Simulation summary

Within HSE06 (partly with r2SCAN force constants) + T-matrix, a La substitutional on Si in 4H-silicon carbide (space group No. 186) (-1 charged defect on a quasi-cubic Si site of the 4H lattice) (remark: not checked against measurements; the defect's scattering is probably a little low; a charged defect's resonance can depend on the cell's size; from a small supercell, whose images affect the defect strongly) is found to have a first (lowest) phonon-scattering resonance frequency, from phase shifts, whether sharp or broad of 2.8 THz.